DFT results

We ran PBEsol ΔSCF on r2SCAN+rVV10 geometries on a surface Ni atom (bonded to 5 Si, and to I and Ti of the adsorbate; level with the adsorbate-free surface's top heavy atom) beside intact adsorbed TiI4 on clean NiSi(010) (Pnma setting, b the shortest axis) (θ = 0.89 nm⁻²) (remark: its lab check passed, but had no case like this; the thin slab distorts; the surface is metastable, as it has a lower form; partly dissociated, with a bond stretched by over 18%; at best metastable, as a reacted form is lower) and found that its core-level Ni 2p3/2 binding-energy shift (relative to the substrate's own line) is -0.95 eV.
When a surface Ni atom (bonded to H and 9 Ni; level with the adsorbate-free surface's top heavy atom; one of 2 alike) beside the adsorbed product of the step SiH4 → SiH3* + H* on bare Ni(111) (coverage 1.20 per nm²) is calculated with r2SCAN ΔSCF on r2SCAN+rVV10 geometries (remark: its lab check passed, but had no case like this; the product may have lower forms; about the mean of a spin-split line), the core-level Ni 2p3/2 binding-energy shift (relative to the substrate's own line) is -0.22 eV, the initial-state part of the Ni 2p3/2 shift (relative to the substrate's own line) is -0.36 eV and the final-state (screening) part of the Ni 2p3/2 shift (relative to the substrate's own line) is 0.14 eV.